RPBE on r2SCAN geometries predicts that Co migration by the vacancy mechanism in NbSi2 (space group P6222) (on Si's site, paired with a vacancy of Si) (remark: the same calculation in r2SCAN missed its lab check) has an activation energy of diffusion at a fixed vacancy concentration of 0.52 eV.
HSE06 on r2SCAN geometries gives an In atom (bonded to 6 O; 3.76 Å from the defect) at interstitial H (charge -1; as a hydroxyl; nearest metals Ga at 2.5 Å, In at 2.7 Å, Ga at 2.7 Å, In at 2.9 Å and Ga at 3.1 Å) in amorphous mixed oxide of indium, gallium and zinc in the atomic proportions 3:1:1 (remark: such values missed their lab check, which had only other elements; a learned potential made the glass; it may ionize in a larger cell; metals trap two of the electrons, and in HSE06 such forms are almost never as stable as charge +1; includes a lasting rearrangement of the glass) a quadrupole coupling C_Q of ¹¹⁵In of 107 MHz.
HSE06 predicts that a C atom occupying a Si lattice site next to a Ti atom occupying a Si lattice site (CSi–TiSi) in β-silicon nitride (lowest-energy structure taken separately for each charge) (remark: the supercell may bias an open shell's anisotropy; not checked against measurements) has a slope of the formation energy with tensile biaxial strain in the (001) plane (charge -1, Fermi level at the valence band top) of -163 meV/%, a slope of the formation energy with tensile strain under uniaxial stress along [100] (charge -1, Fermi level at the valence band top, minimum over orientations) of -178 meV/% and a slope of the formation energy with tensile strain under uniaxial stress along [100] (charge -1, Fermi level at the valence band top, maximum over orientations) of 47 meV/%.
rev-vdW-DF2 predicts that an adlayer of NO on Si/Ti-terminated Ti5Si3(0001) (1.44 nm² cell) (remark: not checked against measurements; the surface itself rearranges; at best metastable in rev-vdW-DF2; the program warned about an electronic state) has a mean adsorption energy per adsorbate (negative if bound) (8.3 per nm²) of -2.84 eV.
HSE06 gives a Re atom occupying a W lattice site (ReW) in tungsten(VI) oxide (WO3) (space group P2_1/c) (chemical potentials referenced to the elemental phases) (remark: a lower state may be missing; a hybrid suits this metal reservoir poorly; not checked against measurements) a formation energy with Fermi level in mid gap of 1.87 eV, a most stable charge with Fermi level in mid gap of 1 e, a formation energy with Fermi level at valence band top (charge +1) of 0.29 eV and a formation energy with Fermi level at valence band top (charge -1) of 5.54 eV.
harmonic transition-state theory on RPBE//rev-vdW-DF2 gives cleavage of Si3H8* into SiH3SiH2SiH2* + H* on a CoSi2(111) slab terminated by Si and pre-covered by 0.7 iPr-dad per nm² (1.49 nm² cell, iPr-dad: 1,4-diisopropyl-1,4-diazabutadiene) (remark: an adsorbed state may be short-lived) a log10 of the backward rate constant in s⁻¹ (300 °C, per site at unit coverages) of 1.1.
LAK on r2SCAN geometries gives an O atom (bonded to 2 In and 1 Ga; 2.78 Å from the defect) at an O vacancy (charge 0; the missing O was bonded to 2 In and 1 Ga; nearest metals In at 1.9 Å, In at 2.1 Å, Ga at 2.1 Å, In at 3.4 Å and In at 3.5 Å) in amorphous In-Ga oxide (In:Ga = 3:1) (remark: such values missed their lab check; a learned potential made the glass; it may ionize in a larger cell) a quadrupole coupling C_Q of ¹⁷O of 5.39 MHz.
harmonic transition-state theory on r2SCAN+rVV10//rev-vdW-DF2 predicts that Al(CH3)2Cl* → Al(CH3)Cl* + CH3* on the (110) face of CoAl, Al/Co-terminated, with 6.6 CO nm⁻² preadsorbed (in-plane cell area 0.91 nm²) (remark: the same calculation in rev-vdW-DF2 missed its lab check on clean surfaces' barriers; the saddle has no imaginary mode on a rigid slab; the layer rearranges into a higher form than its reference, and a lower one may exist; the slab's lower magnetic state isn't used; may be too fast, as any rise to the separated fragments isn't counted) has a log10 of the forward rate constant in s⁻¹ (200 °C) of 11.1, a log10 of the forward rate constant in s⁻¹ (300 °C) of 11.1, a log10 of the forward rate constant in s⁻¹ (400 °C) of 11.1 and a log10 of the reaction probability per collision from the gas (300 °C, if the layer doesn't block it) of 0.0.
r2SCAN molecular dynamics gives one impact of a neutral 50 eV Ar atom on Si(100)-(2×1):H with one H per dimer Si atom (incident at 55° from the normal, on a line that passes 1.74 Å from H 1.4 Å above the top and 0.54 Å from H 1.4 Å above the top, slab at 0 K) (remark: not checked against measurements; one trajectory, not a mean) a kinetic energy of the reflected Ar of 18.30 eV, a share of its energy that the reflected Ar keeps of 36.6 %, an exit angle of the reflected Ar (from the normal) of 56 degrees and a scattering angle of the reflected Ar (from its incident direction) of 71 degrees.
rev-vdW-DF2 gives out-diffusion of nitrogen at the (100) face of iridium (initial state: most stable subsurface site down to 2.15 Å, final state: most stable surface site, 1.7 N atoms nm⁻²) (remark: not checked against measurements; the real surface reconstructs, unlike this one; not the effective barrier, as the route passes a lower minimum that would trap the atom) an energy of the saddle point relative to the starting site (without zero-point energy) of 0.31 eV.
HSE06 gives a N atom occupying an O lattice site next to an O monovacancy (NO–VO) in zirconium silicate (ZrSiO4) (space group I4_1/amd) (charge +2, spin 1/2, about Cs symmetry, nucleus: O with 1 Si at 1.63 Å and 2 Zr at 2.13 to 2.31 Å, 2.72 Å from the atom with the most spin, mean of 2 alike) a principal ¹⁷O hyperfine value (smallest in size) of -7.12 MHz, a principal ¹⁷O hyperfine value (middle in size) of -7.24 MHz, a principal ¹⁷O hyperfine value (largest in size) of -22.8 MHz and a core-polarization part of the isotropic ¹⁷O hyperfine coupling of 3.98 MHz.
HSE06 predicts that interstitial H in amorphous In-Si-O with an In/Si atomic ratio of 14/1 (EF = E_CBM, μ = ½E(H2)) (remark: a learned potential made the glass; not checked against measurements) has a standard deviation over samples of the formation energy at the most stable site (charge +1) of 0.14 eV and a standard deviation over samples of the formation energy at the most stable site (charge -1, counting only the hydride at -1) of 0.31 eV.
r2SCAN+rVV10 gives the reaction Si-O + H2S → Si-SH + H-O of one molecule with one Si-O bond in fluorosilicate glass (SiOF) with 7% F (modelled as Si36F8O68) (at one 1.63 Å bond picked for a low product, with the attacked Si bonded to 4 O, and the leaving O to 2 Si at an angle of 128° to the bond, before the molecule comes) (remark: the glass is a bond-switching model) a Bader charge of the attacked Si of 3.27 e and a Bader charge of the leaving O of -1.63 e.
HSE06 on r2SCAN+rVV10 geometries predicts that a vacuum-separated HfO2 (101) slab containing 8 cation planes and constructed from the non-centrosymmetric orthorhombic structure (space group Pca2_1) (clean slab at -1.5% equibiaxial strain, polar axis along [001]) (remark: this method missed its lab check; it may have no barrier to the lower form; only metastable; the k-mesh can miss a band edge) has an ionisation energy (from the bulk band edge, polarization's positive face) of 6.01 eV and an ionisation energy (from the bulk band edge, polarization's negative face) of 9.04 eV.
r2SCAN+rVV10 predicts that a single Fe adatom at an A step (with a square microfacet) of Hf(0001) (remark: this method missed its lab check on barriers; functionals disagree on its spin; the slab's magnetism may be an artefact) has a hopping barrier on the upper terrace of 0.109 eV, a hopping barrier along the step's foot of 0.559 eV, a barrier for descending the step by a hop, from its upper edge of 0.621 eV, a Ehrlich-Schwoebel barrier by a hop (descent saddle less terrace saddle) of 0.402 eV, a barrier for descending the step by exchange, from its upper edge of 0.621 eV and a Ehrlich-Schwoebel barrier by exchange (descent saddle less terrace saddle) of 0.402 eV.
HSE06+D3(BJ)//r2SCAN+rVV10 gives Fe_2 cluster on the clean GaN(10-10) surface (lowest-energy geometry found, no chemical reaction with the support) (remark: the same calculation in r2SCAN+rVV10 missed its lab check; the intact adatom is only metastable) a binding energy per atom against isolated adatoms (positive if bound) of -0.15 eV and an energy to detach one atom as an isolated adatom of -0.29 eV.
r2SCAN on r2SCAN+rVV10 geometries predicts that a C atom (bonded to 3 H and N; one of 4 alike) of intact adsorbed SiMe2(NMe2)2 on hexagonal La2O3 with a bare (0001) surface (adsorption density 0.83 nm⁻²) has a Bader charge of C (ground state) of 0.35 e and a range of the initial-state C 1s shifts over the like atoms (highest less lowest) of 0.10 eV.
DD-RSH-CAM predicts that a Nb atom occupying an Al lattice site (NbAl) in ordered AlSb0.125As0.875 (space group F-43m) (ordered alloy, 16e Wyckoff site, 4-fold As coordination, average bond length 2.48 Å) has a distance from the Nb atom to its nearest neighbour, As (charge +1) of 2.53 Å, a displacement of the Nb atom from the lattice site (charge +1) of 0.05 Å, a distance from the Nb atom to its nearest neighbour, As (charge 0) of 2.57 Å and a displacement of the Nb atom from the lattice site (charge 0) of 0.03 Å.
PBE0-D3(BJ)//ωB97X-D3(BJ) gives the protonolysis reaction Al(CH3)2(OH)(g) + H2O(g) → Al(CH3)(OH)2(g) + CH4(g) a reaction enthalpy at 298 K of -134.7 kJ/mol.
PBEsol gives a kink on the close-packed B-type step (triangular microfacet) on the (111) surface of rhodium metal (Rh) (space group Fm-3m) (unreconstructed, from vicinal (17 19 9), kink spacing 12.0 Å, terrace width 7.7 Å, averaged over Rh atoms with coordination number 11 (cutoff 3.20 Å)) an outward displacement from the bulk site (normal to the vicinal surface) of 0.03 Å, a mean change in its bond lengths from the bulk of -0.2 % and a centre of its occupied d states (relative to the Fermi level) of -2.94 eV.
r²SCAN predicts that the Re interstitial (Re_i) in Ti2CN (space group I4_1/amd) (atomically ordered alloy) (remark: not checked against measurements) has a solution energy (against bulk Re) of 10.18 eV.
HSE06 on r2SCAN geometries predicts that an O atom (bonded to 2 In and 2 Zn at 2.02 to 2.56 Å) in amorphous mixed oxide of indium, gallium and zinc in the atomic proportions 2:1:2 (defect-free quenched configuration #6) (remark: such values missed their lab check; a learned potential made the glass) has a quadrupole coupling C_Q of ¹⁷O of 4.24 MHz.
ωB97M-V//r2SCAN+rVV10 predicts that the reaction Zr* + N2H4(g) → Zr(N2H4)* at a top Zr atom (originally bonded to 6 F; already out on the surface, 6.4 Å from its lattice site) on fluorinated m-ZrO2(-111) with 18.0 F/nm² (reconstructed surface, 1.33 nm² cell) (remark: not checked against measurements; a state may be metastable; includes a rearrangement of the surface; the surface has many rebuilt forms, and lower ones may exist; the surface is metastable, as it has a lower form) has a reaction energy of the ligand's uptake of -1.49 eV.
r²SCAN predicts that an O atom (bonded to 2 In and 1 Ga; 3.79 Å from the defect) at an O vacancy with one H 3.1 Å away (charge -1; as H on metal; the missing O was bonded to 1 Ga and 2 Zn; the metals nearest to the vacant site are Zn at 1.6 Å, Ga at 1.6 Å, Zn at 2.2 Å, Zn at 2.6 Å and In at 3.3 Å) in amorphous In-Ga-Zn oxide (In:Ga:Zn = 2:1:1) (remark: such values missed their lab check; a learned potential made the glass; the structure isn't a minimum in HSE06; it may ionize in a larger cell; metals trap two of the electrons, and in HSE06 such forms are almost never as stable as charge +1) has a quadrupole coupling C_Q of ¹⁷O of 4.98 MHz and a field-gradient asymmetry η of 0.69.